Task: estimate the SevenNet-0 (machine-learned potential) result for CaPbSeS in P4mm (remark: without LO-TO splitting).
Answer: highest optical phonon frequency at Γ 215 cm-1

Q: What does DFT (PBEsol) give for WCo4Rh4 in Cm (+2% biaxial strain in the (100) plane, other dimensions held)?
A: The D(E) averaged from about 0.2 eV below to about 0.2 eV above E_F is 1.342 states/eV per atom, the spin polarisation near the Fermi level is -36.44 %, the largest single-site spin moment (m_max) is 1.518 μ_B and the average in-plane stress (σ_xx + σ_yy)/2 (tensile > 0) is 10.83 GPa.